Relaxed structures from a DFT study of B on C's site at the threading edge (a-type) dislocation in SiC (P63mc)

They can include metastable forms and reference structures, such as a clean host or a free molecule. Learned potentials proposed many of the starting structures, and made any amorphous part.

The host after the guest has left (240 C and 240 Si atoms), relaxed in r2SCAN:
480
Lattice="13.9724 -16.1839 0.0157 16.7774 16.1839 -0.0009 0 0 10.0766" pbc="T T T"
Si 14.803 -13.963 0.015
Si 13.473 -11.268 0.014
Si 10.406 -11.246 0.016
Si 8.993 -8.575 0.01
Si 19.756 -5.743 0.018
Si 22.884 -5.742 0.019
Si 3.01 -3.266 0.007
Si 8.909 -3.332 0.006
Si 24.571 -3.057 0.03
Si 21.323 -2.907 0.035
Si 26.491 -0.413 0.034
Si 29.59 -0.442 0.02
Si 19.14 -0.246 0.024
Si 4.044 2.11 0.011
Si 7.653 2.096 0.019
Si 28.472 2.249 0.02
Si 25.44 2.299 0.029
Si 22.534 2.515 0.035
Si 24.174 5.048 0.012
Si 21.183 5.205 0.009
Si 12.045 10.404 0.001
Si 16.81 13.047 0.004
Si 13.743 13.077 0.006
Si 4.812 -0.77 0.076
Si 7.12 -0.803 0.11
Si 23.321 -0.312 0.074
C 5.962 -3.469 1.85
C 16.819 2.43 1.823
C 14.829 -13.966 1.906
C 10.408 -11.261 1.901
C 13.483 -11.279 1.904
C 16.621 -11.312 1.91
C 8.991 -8.602 1.888
C 12.031 -8.612 1.896
C 15.114 -8.59 1.902
C 18.233 -8.566 1.908
C 21.333 -8.544 1.911
C 7.486 -6.008 1.877
C 10.505 -5.969 1.887
C 13.532 -5.908 1.893
C 16.623 -5.843 1.896
C 22.9 -5.761 1.914
C 19.759 -5.729 1.918
C 8.915 -3.369 1.881
C 3.025 -3.259 1.889
C 11.858 -3.229 1.89
C 14.892 -3.167 1.887
C 24.608 -3.082 1.925
C 18.028 -3.044 1.886
C 21.38 -2.94 1.939
C 7.31 -0.766 1.932
C 4.683 -0.676 1.926
C 1.835 -0.491 1.878
C 10.042 -0.549 1.88
C 12.976 -0.46 1.875
C 15.974 -0.388 1.853
C 26.516 -0.42 1.918
C 29.584 -0.445 1.906
C 18.935 -0.078 1.905
C 4.096 2.102 1.898
C 7.503 2.056 1.901
C 10.781 2.209 1.885
C 28.487 2.245 1.906
C 13.884 2.295 1.865
C 25.444 2.292 1.911
C 22.51 2.452 1.944
C 19.708 2.628 1.855
C 5.817 4.814 1.894
C 8.98 4.882 1.898
C 12.107 4.97 1.882
C 15.154 5.046 1.867
C 24.172 5.014 1.888
C 18.147 5.13 1.859
C 21.179 5.153 1.875
C 10.472 7.668 1.892
C 13.563 7.701 1.883
C 16.608 7.728 1.876
C 19.65 7.702 1.876
C 22.725 7.654 1.88
C 21.203 10.221 1.875
C 18.178 10.337 1.882
C 12.055 10.386 1.893
C 15.137 10.381 1.886
C 16.817 13.035 1.89
C 13.761 13.063 1.896
C 23.385 -0.334 1.957
Si 13.19 -14.862 2.536
Si 11.904 -12.167 2.535
Si 15.008 -12.184 2.528
Si 10.492 -9.499 2.53
Si 13.561 -9.497 2.529
Si 16.669 -9.493 2.528
Si 19.789 -9.509 2.527
Si 9 -6.863 2.524
Si 5.95 -6.813 2.523
Si 12.031 -6.842 2.525
Si 15.098 -6.785 2.524
Si 18.218 -6.711 2.53
Si 21.327 -6.68 2.536
Si 7.46 -4.292 2.514
Si 4.453 -4.243 2.515
Si 10.428 -4.217 2.519
Si 13.419 -4.12 2.518
Si 16.519 -4.03 2.518
Si 26.133 -4.006 2.544
Si 5.986 -1.767 2.51
Si 8.738 -1.625 2.516
Si 3.194 -1.497 2.535
Si 11.579 -1.441 2.512
Si 14.563 -1.376 2.498
Si 17.61 -1.258 2.484
Si 27.993 -1.346 2.543
Si 5.697 0.988 2.472
Si 9.29 1.17 2.499
Si 2.358 1.258 2.509
Si 12.447 1.314 2.499
Si 26.889 1.347 2.542
Si 15.474 1.389 2.486
Si 18.334 1.624 2.459
Si 4.204 3.917 2.503
Si 7.421 3.894 2.498
Si 10.597 4.014 2.503
Si 13.686 4.087 2.5
Si 25.626 4.06 2.536
Si 16.69 4.181 2.491
Si 22.63 4.219 2.532
Si 19.671 4.326 2.503
Si 8.931 6.72 2.515
Si 12.037 6.774 2.512
Si 15.099 6.816 2.508
Si 24.224 6.757 2.527
Si 18.124 6.858 2.51
Si 21.181 6.864 2.522
Si 19.665 9.426 2.52
Si 10.48 9.491 2.522
Si 13.586 9.486 2.518
Si 16.638 9.48 2.517
Si 18.269 12.087 2.522
Si 15.255 12.152 2.523
Si 17.06 14.809 2.521
Si 22.955 -3.933 2.557
Si 19.736 -3.845 2.552
Si 24.878 -1.302 2.562
Si 23.875 1.413 2.556
Si 20.995 1.66 2.672
Si 21.713 -1.185 2.768
C 20.176 -0.097 2.833
C 5.964 -1.856 4.327
C 13.232 -14.864 4.435
C 11.925 -12.173 4.43
C 15.026 -12.187 4.429
C 10.499 -9.508 4.422
C 13.569 -9.503 4.425
C 16.675 -9.495 4.43
C 19.793 -9.523 4.436
C 9.002 -6.875 4.408
C 12.03 -6.854 4.416
C 5.948 -6.819 4.403
C 15.095 -6.792 4.424
C 18.22 -6.716 4.437
C 21.33 -6.693 4.443
C 4.447 -4.271 4.387
C 7.461 -4.322 4.391
C 10.424 -4.242 4.403
C 13.398 -4.134 4.413
C 16.503 -4.037 4.422
C 26.163 -4.015 4.445
C 8.766 -1.701 4.397
C 3.238 -1.519 4.41
C 11.543 -1.467 4.407
C 14.531 -1.393 4.395
C 28.06 -1.354 4.438
C 17.616 -1.275 4.359
C 24.985 -1.298 4.45
C 5.647 1.062 4.415
C 9.274 1.173 4.416
C 2.395 1.263 4.42
C 12.417 1.304 4.404
C 26.915 1.345 4.437
C 15.484 1.372 4.386
C 23.841 1.413 4.44
C 18.453 1.595 4.357
C 4.208 3.926 4.413
C 7.414 3.866 4.413
C 10.589 4.002 4.408
C 13.68 4.068 4.399
C 25.638 4.053 4.431
C 16.701 4.152 4.389
C 22.641 4.234 4.408
C 19.69 4.317 4.381
C 8.927 6.704 4.418
C 12.039 6.759 4.412
C 15.103 6.799 4.403
C 18.128 6.845 4.395
C 24.228 6.755 4.414
C 21.18 6.87 4.4
C 19.663 9.417 4.397
C 10.492 9.47 4.426
C 13.598 9.475 4.415
C 16.649 9.47 4.405
C 15.284 12.141 4.415
C 18.288 12.077 4.402
C 17.115 14.795 4.417
C 22.986 -3.975 4.465
C 19.741 -3.827 4.456
C 21.971 -1.25 4.567
Si 19.048 -0.152 4.765
Si 13.5 -11.285 5.05
Si 16.629 -11.314 5.043
Si 8.997 -8.605 5.049
Si 12.037 -8.619 5.047
Si 15.117 -8.595 5.045
Si 18.237 -8.573 5.047
Si 21.334 -8.553 5.049
Si 7.484 -6.023 5.043
Si 10.501 -5.983 5.043
Si 13.524 -5.917 5.041
Si 16.617 -5.847 5.043
Si 5.959 -3.514 5.045
Si 8.905 -3.422 5.046
Si 3.05 -3.273 5.036
Si 11.831 -3.244 5.036
Si 14.864 -3.174 5.03
Si 18.014 -3.045 5.032
Si 4.798 -0.693 5.002
Si 12.925 -0.476 5.032
Si 15.955 -0.406 5.009
Si 7.502 2.017 5.037
Si 4.098 2.116 5.025
Si 10.769 2.204 5.029
Si 13.882 2.277 5.021
Si 16.886 2.393 5.026
Si 22.506 2.516 5.046
Si 19.834 2.611 5.007
Si 5.818 4.804 5.031
Si 8.975 4.861 5.024
Si 12.104 4.955 5.025
Si 15.159 5.023 5.023
Si 18.153 5.112 5.03
Si 21.178 5.167 5.042
Si 10.477 7.652 5.034
Si 13.568 7.688 5.032
Si 16.613 7.716 5.032
Si 19.647 7.701 5.037
Si 22.723 7.654 5.045
Si 21.2 10.211 5.04
Si 18.186 10.333 5.036
Si 12.069 10.378 5.041
Si 15.152 10.373 5.038
Si 16.85 13.028 5.039
Si 13.797 13.057 5.043
Si 14.859 -13.97 5.053
Si 10.426 -11.268 5.056
Si 22.915 -5.78 5.06
Si 19.768 -5.729 5.05
Si 24.639 -3.08 5.062
Si 21.469 -2.926 5.111
Si 7.282 -1.025 5.097
Si 9.975 -0.565 5.057
Si 1.913 -0.499 5.06
Si 29.651 -0.454 5.062
Si 23.485 -0.381 5.09
Si 26.591 -0.431 5.064
Si 28.516 2.238 5.059
Si 25.454 2.286 5.07
Si 24.191 5.022 5.058
C 19.019 -0.32 6.754
C 14.854 -13.967 6.947
C 10.427 -11.254 6.941
C 13.494 -11.274 6.94
C 16.622 -11.309 6.939
C 9.001 -8.583 6.929
C 12.036 -8.601 6.934
C 15.114 -8.588 6.938
C 18.235 -8.579 6.946
C 21.336 -8.554 6.949
C 7.487 -5.995 6.917
C 10.496 -5.95 6.925
C 13.524 -5.901 6.931
C 16.619 -5.848 6.939
C 5.957 -3.495 6.906
C 8.876 -3.35 6.912
C 3.043 -3.273 6.905
C 11.822 -3.222 6.921
C 14.87 -3.167 6.922
C 18.016 -3.066 6.933
C 5.138 -0.78 6.875
C 6.779 -0.807 6.887
C 9.817 -0.551 6.934
C 2.035 -0.506 6.942
C 12.888 -0.471 6.919
C 15.939 -0.42 6.895
C 4.102 2.116 6.928
C 7.591 2.088 6.933
C 10.809 2.224 6.924
C 28.523 2.243 6.947
C 13.899 2.286 6.909
C 16.899 2.356 6.901
C 22.603 2.54 6.9
C 19.787 2.574 6.87
C 5.83 4.794 6.932
C 9 4.896 6.92
C 12.12 4.978 6.917
C 15.177 5.029 6.909
C 24.196 5.049 6.935
C 18.17 5.119 6.905
C 21.183 5.184 6.909
C 10.476 7.674 6.93
C 13.573 7.701 6.922
C 16.618 7.728 6.915
C 19.648 7.719 6.911
C 22.725 7.677 6.919
C 21.198 10.23 6.913
C 18.183 10.344 6.915
C 12.057 10.392 6.935
C 15.148 10.386 6.925
C 16.848 13.037 6.923
C 13.78 13.065 6.932
C 22.886 -5.75 6.963
C 19.759 -5.746 6.952
C 24.601 -3.07 6.963
C 21.329 -2.905 7.001
C 29.677 -0.45 6.95
C 26.601 -0.422 6.957
C 23.576 -0.343 6.967
C 25.494 2.292 6.954
Si 4.583 -2.487 7.546
Si 16.347 -2.204 7.542
Si 19.543 -2.064 7.524
Si 14.321 0.505 7.539
Si 17.358 0.568 7.488
Si 20.138 0.87 7.513
Si 12.294 3.186 7.544
Si 15.34 3.249 7.536
Si 18.274 3.382 7.527
Si 10.528 5.856 7.55
Si 13.622 5.914 7.546
Si 16.647 5.975 7.547
Si 13.342 -13.052 7.574
Si 16.513 -13.111 7.572
Si 11.981 -10.373 7.572
Si 15.076 -10.391 7.568
Si 18.226 -10.432 7.568
Si 8.957 -10.317 7.575
Si 7.491 -7.708 7.566
Si 10.52 -7.705 7.567
Si 13.566 -7.692 7.564
Si 16.663 -7.67 7.564
Si 19.779 -7.613 7.569
Si 5.96 -5.177 7.564
Si 8.967 -5.094 7.567
Si 11.972 -5.006 7.56
Si 15.029 -4.966 7.557
Si 18.143 -4.884 7.558
Si 24.489 -4.871 7.577
Si 21.319 -4.783 7.591
Si 7.348 -2.545 7.568
Si 10.254 -2.331 7.559
Si 13.268 -2.26 7.551
Si 26.252 -2.197 7.581
Si 23.078 -2.091 7.599
Si 3.757 0.343 7.568
Si 8.098 0.337 7.583
Si 0.556 0.445 7.566
Si 11.248 0.448 7.558
Si 25.157 0.521 7.604
Si 28.203 0.473 7.583
Si 22.345 0.833 7.571
Si 5.838 2.927 7.568
Si 9.133 3.089 7.552
Si 27.054 3.165 7.58
Si 24.112 3.316 7.576
Si 21.198 3.493 7.574
Si 7.391 5.771 7.553
Si 19.659 6.006 7.558
Si 22.715 5.968 7.57
Si 21.189 8.52 7.56
Si 8.909 8.589 7.559
Si 12.024 8.593 7.555
Si 15.099 8.615 7.553
Si 18.142 8.602 7.555
Si 19.729 11.167 7.557
Si 13.634 11.286 7.559
Si 16.703 11.268 7.557
Si 18.424 13.906 7.557
Si 15.378 13.961 7.56
C 7.492 -7.694 9.445
C 5.964 -5.148 9.435
C 8.983 -5.078 9.448
C 4.526 -2.474 9.429
C 7.405 -2.504 9.432
C 10.304 -2.307 9.448
C 13.314 -2.243 9.448
C 16.387 -2.188 9.445
C 3.567 0.369 9.436
C 8.294 0.375 9.438
C 11.354 0.471 9.44
C 14.4 0.528 9.43
C 17.462 0.595 9.403
C 20.403 0.896 9.426
C 12.329 3.205 9.442
C 15.369 3.274 9.417
C 18.304 3.393 9.401
C 21.199 3.535 9.432
C 13.632 5.928 9.44
C 16.657 5.984 9.431
C 19.662 6.021 9.433
C 22.717 5.981 9.443
C 21.195 8.53 9.441
C 15.096 8.623 9.445
C 18.138 8.608 9.442
C 19.716 11.171 9.446
C 18.373 13.916 9.448
C 14.43 -15.726 9.465
C 16.483 -13.102 9.476
C 13.303 -13.043 9.47
C 11.964 -10.366 9.464
C 15.063 -10.385 9.47
C 18.225 -10.435 9.475
C 8.94 -10.315 9.456
C 10.519 -7.699 9.455
C 13.564 -7.683 9.462
C 16.665 -7.665 9.467
C 19.777 -7.605 9.477
C 11.986 -4.991 9.455
C 15.044 -4.955 9.456
C 18.153 -4.874 9.462
C 24.475 -4.862 9.48
C 21.315 -4.78 9.496
C 26.204 -2.19 9.482
C 23.022 -2.092 9.503
C 19.574 -2.044 9.474
C 25.019 0.541 9.498
C 28.117 0.485 9.475
C 22.031 0.851 9.454
C 5.842 2.884 9.466
C 9.164 3.105 9.46
C 27.012 3.176 9.469
C 24.065 3.311 9.463
C 7.391 5.771 9.46
C 10.537 5.867 9.454
C 8.907 8.594 9.462
C 12.021 8.603 9.454
C 13.616 11.294 9.455
C 16.686 11.277 9.45
C 15.33 13.968 9.455
Si 16.025 -0.392 10.043
Si 16.932 2.377 10.021
Si 16.606 -11.304 10.089
Si 12.03 -8.594 10.086
Si 15.11 -8.581 10.084
Si 18.233 -8.573 10.086
Si 21.334 -8.545 10.089
Si 7.487 -5.973 10.082
Si 10.505 -5.941 10.082
Si 13.535 -5.889 10.079
Si 16.629 -5.836 10.077
Si 5.958 -3.431 10.064
Si 11.858 -3.202 10.079
Si 14.904 -3.15 10.07
Si 18.046 -3.05 10.067
Si 1.903 -0.495 10.072
Si 9.956 -0.526 10.078
Si 12.972 -0.45 10.066
Si 10.858 2.237 10.07
Si 13.942 2.304 10.054
Si 19.814 2.574 10.061
Si 5.829 4.794 10.071
Si 9.013 4.909 10.074
Si 12.135 4.992 10.066
Si 15.188 5.045 10.057
Si 18.182 5.126 10.059
Si 10.478 7.685 10.073
Si 13.572 7.713 10.069
Si 16.618 7.735 10.07
Si 19.65 7.733 10.077
Si 22.728 7.689 10.082
Si 18.172 10.349 10.077
Si 21.203 10.251 10.079
Si 15.134 10.395 10.075

The host after the guest has left (240 C and 240 Si atoms), relaxed in r2SCAN:
480
Lattice="13.9724 -16.1839 0.0157 16.7774 16.1839 -0.0009 0 0 10.0766" pbc="T T T"
Si 8.989 -8.583 0.011
Si 7.483 -5.981 0.008
Si 10.499 -5.944 0.008
Si 3.012 -3.274 0.007
Si 8.902 -3.333 0.011
Si 11.849 -3.2 0.01
Si 9.945 -0.522 0.008
Si 12.957 -0.445 0.008
Si 16.011 -0.386 0.015
Si 4.051 2.114 0.008
Si 7.652 2.104 0.022
Si 10.853 2.245 0.004
Si 19.819 2.541 0.027
Si 24.173 5.035 0.018
Si 18.194 5.104 0.017
Si 21.185 5.18 0.031
Si 16.627 7.72 0.005
Si 19.656 7.715 0.011
Si 22.726 7.673 0.011
Si 21.203 10.24 0.006
Si 18.178 10.337 0.004
Si 4.809 -0.773 0.076
Si 7.113 -0.801 0.112
Si 19.133 -0.257 0.089
Si 22.543 2.496 0.052
C 23.616 -0.342 1.848
C 14.844 -13.964 1.896
C 10.416 -11.262 1.891
C 13.491 -11.277 1.896
C 16.629 -11.305 1.905
C 8.984 -8.614 1.889
C 12.03 -8.611 1.893
C 15.114 -8.585 1.898
C 18.236 -8.549 1.902
C 21.334 -8.52 1.903
C 7.481 -6.018 1.88
C 10.496 -5.972 1.89
C 13.524 -5.907 1.896
C 16.615 -5.835 1.896
C 19.765 -5.693 1.902
C 22.9 -5.726 1.896
C 5.958 -3.477 1.851
C 8.904 -3.367 1.887
C 3.027 -3.269 1.888
C 11.846 -3.228 1.898
C 14.877 -3.166 1.899
C 24.646 -3.087 1.887
C 18.007 -3.038 1.902
C 21.414 -2.876 1.867
C 7.293 -0.758 1.938
C 4.679 -0.683 1.926
C 1.846 -0.493 1.872
C 10.027 -0.544 1.887
C 12.955 -0.457 1.892
C 15.945 -0.397 1.897
C 26.591 -0.42 1.882
C 29.615 -0.447 1.889
C 18.868 -0.111 1.917
C 4.109 2.102 1.894
C 7.508 2.064 1.904
C 10.778 2.218 1.895
C 28.509 2.246 1.89
C 13.88 2.297 1.89
C 25.478 2.291 1.887
C 16.837 2.406 1.879
C 22.483 2.37 1.937
C 19.769 2.48 1.897
C 5.821 4.827 1.89
C 8.98 4.897 1.899
C 12.107 4.979 1.893
C 15.164 5.035 1.889
C 24.162 4.984 1.892
C 18.184 5.069 1.893
C 21.182 5.108 1.893
C 22.72 7.632 1.886
C 10.471 7.685 1.889
C 13.571 7.696 1.887
C 16.626 7.7 1.889
C 19.657 7.677 1.887
C 21.202 10.207 1.879
C 18.184 10.322 1.885
C 12.067 10.383 1.88
C 15.149 10.367 1.884
C 16.828 13.027 1.885
C 13.782 13.055 1.881
Si 21.926 -1.028 2.357
Si 20.961 1.106 2.43
Si 13.21 -14.861 2.521
Si 11.913 -12.166 2.523
Si 15.017 -12.181 2.52
Si 10.492 -9.502 2.526
Si 13.562 -9.494 2.524
Si 16.671 -9.484 2.522
Si 19.791 -9.493 2.52
Si 8.994 -6.874 2.526
Si 5.947 -6.832 2.527
Si 12.025 -6.842 2.525
Si 15.092 -6.781 2.524
Si 18.215 -6.691 2.52
Si 21.326 -6.65 2.52
Si 4.452 -4.257 2.517
Si 7.454 -4.301 2.518
Si 10.417 -4.218 2.524
Si 13.406 -4.12 2.525
Si 16.504 -4.024 2.524
Si 26.155 -4.015 2.521
Si 22.975 -3.886 2.512
Si 19.719 -3.795 2.524
Si 5.977 -1.776 2.511
Si 8.724 -1.62 2.522
Si 3.196 -1.506 2.533
Si 11.562 -1.439 2.523
Si 14.54 -1.376 2.522
Si 28.04 -1.351 2.518
Si 24.999 -1.316 2.498
Si 17.623 -1.244 2.533
Si 5.719 0.974 2.47
Si 9.29 1.181 2.506
Si 2.373 1.257 2.502
Si 12.442 1.319 2.517
Si 26.918 1.349 2.519
Si 15.473 1.385 2.522
Si 23.905 1.434 2.51
Si 18.361 1.553 2.524
Si 4.212 3.921 2.498
Si 7.423 3.903 2.498
Si 10.596 4.024 2.51
Si 13.688 4.088 2.518
Si 22.616 4.136 2.536
Si 25.634 4.058 2.521
Si 16.702 4.155 2.523
Si 19.715 4.211 2.536
Si 8.93 6.737 2.511
Si 24.217 6.731 2.529
Si 12.038 6.783 2.515
Si 15.107 6.804 2.521
Si 18.145 6.813 2.528
Si 21.183 6.824 2.533
Si 19.669 9.403 2.526
Si 10.481 9.511 2.507
Si 13.595 9.479 2.514
Si 16.65 9.457 2.521
Si 15.27 12.139 2.514
Si 18.275 12.072 2.521
Si 17.079 14.803 2.512
C 20.676 -0.015 4.184
C 5.958 -1.863 4.329
C 21.716 -1.028 4.307
C 13.238 -14.864 4.422
C 11.929 -12.172 4.418
C 15.032 -12.184 4.421
C 10.5 -9.51 4.417
C 13.57 -9.501 4.42
C 16.677 -9.486 4.425
C 19.794 -9.506 4.43
C 8.999 -6.881 4.41
C 12.025 -6.854 4.417
C 5.947 -6.831 4.407
C 15.09 -6.786 4.424
C 18.216 -6.698 4.427
C 21.326 -6.658 4.427
C 4.445 -4.281 4.39
C 7.456 -4.328 4.394
C 10.415 -4.243 4.407
C 13.386 -4.133 4.42
C 16.487 -4.027 4.429
C 26.162 -4.005 4.423
C 22.957 -3.866 4.427
C 19.718 -3.792 4.431
C 8.755 -1.697 4.403
C 3.236 -1.526 4.407
C 11.528 -1.464 4.418
C 14.508 -1.391 4.419
C 28.058 -1.355 4.415
C 17.595 -1.252 4.422
C 24.961 -1.294 4.397
C 5.655 1.058 4.414
C 9.268 1.181 4.423
C 2.402 1.262 4.413
C 12.406 1.311 4.422
C 26.912 1.349 4.415
C 15.469 1.379 4.424
C 23.815 1.452 4.406
C 18.438 1.619 4.425
C 4.214 3.931 4.408
C 7.414 3.877 4.413
C 10.584 4.013 4.415
C 13.672 4.075 4.418
C 25.643 4.055 4.416
C 16.692 4.154 4.42
C 22.642 4.22 4.412
C 19.703 4.271 4.413
C 8.924 6.724 4.414
C 24.228 6.745 4.415
C 12.031 6.776 4.415
C 15.101 6.799 4.415
C 18.135 6.82 4.412
C 21.18 6.854 4.41
C 19.664 9.402 4.404
C 10.477 9.512 4.413
C 13.597 9.479 4.412
C 16.652 9.457 4.409
C 15.288 12.136 4.407
C 18.289 12.066 4.401
C 17.117 14.79 4.408
Si 14.867 -13.969 5.043
Si 10.427 -11.269 5.046
Si 13.503 -11.283 5.042
Si 16.634 -11.309 5.037
Si 8.993 -8.612 5.048
Si 12.035 -8.619 5.045
Si 15.116 -8.59 5.042
Si 18.236 -8.56 5.04
Si 21.334 -8.533 5.041
Si 7.481 -6.031 5.046
Si 10.494 -5.985 5.045
Si 13.516 -5.914 5.044
Si 16.607 -5.837 5.043
Si 19.756 -5.711 5.035
Si 22.898 -5.725 5.038
Si 5.955 -3.521 5.048
Si 3.05 -3.282 5.035
Si 11.819 -3.241 5.044
Si 14.846 -3.168 5.043
Si 24.649 -3.062 5.037
Si 17.979 -3.023 5.046
Si 21.375 -2.88 5.037
Si 4.793 -0.699 5.001
Si 12.906 -0.471 5.05
Si 29.656 -0.452 5.049
Si 15.92 -0.395 5.048
Si 26.596 -0.419 5.037
Si 23.518 -0.29 4.99
Si 18.919 -0.07 4.996
Si 7.503 2.023 5.038
Si 4.106 2.116 5.019
Si 10.763 2.212 5.039
Si 28.521 2.24 5.042
Si 13.872 2.283 5.045
Si 25.446 2.3 5.046
Si 5.821 4.815 5.027
Si 8.973 4.874 5.025
Si 12.099 4.966 5.035
Si 15.157 5.025 5.044
Si 21.181 5.146 5.049
Si 22.722 7.639 5.049
Si 10.469 7.676 5.029
Si 13.569 7.692 5.036
Si 16.621 7.701 5.042
Si 19.65 7.684 5.047
Si 21.199 10.198 5.044
Si 18.19 10.321 5.039
Si 12.071 10.389 5.03
Si 15.158 10.367 5.035
Si 16.855 13.022 5.034
Si 13.806 13.058 5.027
Si 8.896 -3.422 5.05
Si 7.27 -1.024 5.1
Si 9.963 -0.56 5.065
Si 1.916 -0.502 5.055
Si 16.877 2.404 5.064
Si 22.418 2.514 5.08
Si 19.895 2.569 5.095
Si 24.184 5.009 5.053
Si 18.166 5.082 5.051
C 14.86 -13.965 6.937
C 10.429 -11.253 6.932
C 13.497 -11.272 6.932
C 16.626 -11.302 6.933
C 9 -8.586 6.928
C 12.034 -8.6 6.932
C 15.113 -8.584 6.935
C 18.234 -8.565 6.939
C 21.334 -8.533 6.94
C 7.485 -6.001 6.92
C 10.492 -5.95 6.927
C 13.518 -5.898 6.934
C 16.611 -5.84 6.939
C 19.75 -5.722 6.935
C 22.882 -5.715 6.937
C 5.955 -3.499 6.909
C 8.87 -3.35 6.916
C 3.043 -3.28 6.905
C 11.812 -3.219 6.928
C 14.855 -3.163 6.934
C 17.996 -3.058 6.943
C 24.607 -3.058 6.932
C 21.308 -2.84 6.939
C 5.133 -0.782 6.875
C 6.772 -0.806 6.89
C 2.038 -0.507 6.937
C 9.804 -0.546 6.942
C 12.867 -0.464 6.936
C 29.681 -0.451 6.935
C 15.903 -0.409 6.933
C 26.601 -0.423 6.922
C 18.926 -0.295 6.888
C 23.528 -0.34 6.872
C 4.107 2.119 6.923
C 7.587 2.096 6.935
C 10.8 2.233 6.935
C 28.528 2.245 6.929
C 13.884 2.294 6.935
C 25.493 2.3 6.926
C 16.88 2.361 6.944
C 22.61 2.547 6.928
C 19.76 2.578 6.947
C 5.831 4.807 6.928
C 8.997 4.909 6.921
C 12.114 4.989 6.927
C 15.172 5.03 6.932
C 24.198 5.045 6.933
C 18.169 5.108 6.93
C 21.183 5.169 6.922
C 10.472 7.693 6.924
C 13.572 7.705 6.927
C 16.621 7.72 6.925
C 19.65 7.707 6.922
C 22.724 7.668 6.924
C 21.199 10.221 6.916
C 18.186 10.335 6.918
C 12.06 10.401 6.923
C 15.152 10.382 6.923
C 16.852 13.032 6.917
C 13.787 13.066 6.917
Si 4.581 -2.492 7.547
Si 23.076 -2.08 7.547
Si 25.159 0.536 7.541
Si 22.323 0.845 7.55
Si 7.39 5.785 7.549
Si 13.642 11.286 7.55
Si 15.387 13.96 7.549
Si 16.52 -13.106 7.566
Si 13.349 -13.049 7.563
Si 11.982 -10.372 7.565
Si 15.078 -10.387 7.562
Si 18.228 -10.422 7.563
Si 8.954 -10.321 7.572
Si 7.488 -7.715 7.569
Si 10.516 -7.707 7.567
Si 13.562 -7.69 7.564
Si 16.658 -7.662 7.562
Si 19.776 -7.596 7.56
Si 22.878 -7.573 7.561
Si 5.958 -5.183 7.567
Si 8.962 -5.096 7.57
Si 11.964 -5.005 7.564
Si 15.019 -4.96 7.562
Si 18.129 -4.871 7.559
Si 24.495 -4.858 7.556
Si 21.309 -4.754 7.552
Si 7.343 -2.545 7.571
Si 10.245 -2.328 7.566
Si 13.253 -2.254 7.563
Si 16.322 -2.191 7.564
Si 26.263 -2.193 7.557
Si 19.489 -2.036 7.557
Si 3.759 0.344 7.565
Si 8.089 0.341 7.586
Si 0.563 0.447 7.556
Si 11.234 0.454 7.57
Si 14.296 0.512 7.568
Si 28.211 0.478 7.561
Si 17.305 0.585 7.568
Si 20.1 0.884 7.575
Si 5.841 2.935 7.566
Si 9.129 3.098 7.556
Si 12.286 3.194 7.56
Si 27.058 3.167 7.562
Si 15.331 3.252 7.569
Si 24.11 3.317 7.582
Si 18.261 3.379 7.582
Si 21.193 3.484 7.61
Si 10.525 5.869 7.551
Si 13.622 5.917 7.559
Si 16.651 5.967 7.567
Si 19.662 5.992 7.575
Si 22.713 5.956 7.576
Si 21.19 8.51 7.567
Si 12.027 8.601 7.551
Si 15.105 8.61 7.558
Si 18.146 8.591 7.563
Si 19.731 11.159 7.559
Si 16.709 11.262 7.555
Si 18.427 13.903 7.554
C 7.488 -7.702 9.448
C 5.962 -5.153 9.438
C 4.524 -2.478 9.429
C 7.4 -2.503 9.437
C 23.043 -2.085 9.448
C 3.571 0.372 9.433
C 8.284 0.38 9.443
C 25.052 0.545 9.429
C 22.049 0.829 9.438
C 27.025 3.176 9.45
C 21.196 8.519 9.447
C 12.027 8.607 9.449
C 18.144 8.597 9.45
C 19.718 11.164 9.448
C 13.626 11.292 9.446
C 16.694 11.271 9.449
C 18.378 13.914 9.445
C 15.342 13.967 9.444
C 14.441 -15.724 9.455
C 16.491 -13.097 9.469
C 13.314 -13.04 9.458
C 11.968 -10.365 9.457
C 15.067 -10.38 9.464
C 18.227 -10.422 9.47
C 8.939 -10.321 9.455
C 10.515 -7.701 9.456
C 13.562 -7.68 9.461
C 16.661 -7.658 9.464
C 19.775 -7.585 9.468
C 22.88 -7.568 9.466
C 8.977 -5.08 9.452
C 11.978 -4.99 9.459
C 15.036 -4.949 9.461
C 18.143 -4.865 9.463
C 24.485 -4.857 9.456
C 21.314 -4.757 9.458
C 10.295 -2.304 9.455
C 13.303 -2.238 9.46
C 16.376 -2.181 9.465
C 26.222 -2.188 9.456
C 19.565 -2.051 9.485
C 11.341 0.478 9.451
C 14.384 0.531 9.457
C 28.137 0.486 9.451
C 17.437 0.606 9.453
C 20.412 0.864 9.454
C 5.844 2.895 9.464
C 9.16 3.116 9.464
C 12.323 3.212 9.458
C 15.368 3.271 9.451
C 24.072 3.304 9.462
C 18.305 3.377 9.452
C 21.199 3.512 9.461
C 7.391 5.789 9.457
C 10.535 5.88 9.456
C 13.635 5.928 9.453
C 16.666 5.97 9.453
C 19.667 6.004 9.451
C 22.715 5.966 9.451
C 15.105 8.615 9.451
Si 21.32 -2.892 10.049
Si 14.814 -13.96 10.082
Si 13.478 -11.265 10.082
Si 16.61 -11.297 10.083
Si 10.41 -11.245 10.083
Si 12.029 -8.593 10.083
Si 15.108 -8.576 10.081
Si 18.232 -8.56 10.08
Si 21.334 -8.526 10.081
Si 13.528 -5.886 10.082
Si 16.62 -5.83 10.078
Si 19.751 -5.722 10.077
Si 22.886 -5.721 10.071
Si 5.955 -3.436 10.066
Si 14.892 -3.144 10.084
Si 24.591 -3.055 10.069
Si 18.028 -3.041 10.082
Si 1.911 -0.496 10.066
Si 26.523 -0.409 10.072
Si 29.608 -0.442 10.081
Si 23.401 -0.299 10.063
Si 13.937 2.307 10.08
Si 25.456 2.305 10.08
Si 28.486 2.252 10.079
Si 16.931 2.372 10.081
Si 5.831 4.806 10.067
Si 9.012 4.922 10.075
Si 12.135 4.999 10.076
Si 15.192 5.04 10.08
Si 10.48 7.698 10.068
Si 13.578 7.711 10.074
Si 12.055 10.405 10.064
Si 15.144 10.387 10.073
Si 16.819 13.042 10.075
Si 13.759 13.073 10.067
